compound & symmetry & system & method & remark & result \\
\hline
Si5C4Ge & Cm & (001) in-plane biaxial strain of +2.4% & PET-OMAD-S (machine-learned potential) & - & volume 12.3 Å³ per atom \\
ZnGeCrO4 & Pnma & - & PBE+U & - & largest spin moment on one atom 3.740 μB \\
Ni3S2 (nickel subsulfide) & R32 & - & DFT (PBEsol) & - & density of states within about 0.2 eV of the Fermi level 0.417 states/eV per atom \\
Li4GeO4 (lithium orthogermanate) & P-1 & (001) in-plane biaxial strain of +1% & PET-OMat-S (machine-learned potential) & - & energy relative to the unstrained cell 0.937 meV/atom; mean in-plane stress, positive in tension 1.416 GPa \\
K3NbO8 & I-42m & - & r2SCAN meta-GGA & - & mean electron mass 2.67 electron masses \\
SiO2 (silica) & I4_1/amd & at 1.5 GPa & PET-MAD-S 1.6 (machine-learned potential) & - & enthalpy relative to the Fd-3m structure 112.8 meV/atom \\
RuNi3SiGe3 & Pm & - & vdW-DF-cx & doubtful: it includes the strain energy of another functional's geometry & energy of formation -0.33 eV per atom \\
silicon-II & - & - & DFT (PBE) & - & density of states within about 0.2 eV of the Fermi level 0.345 states/eV per atom; mean Fermi velocity 12.69 10⁵ m/s \\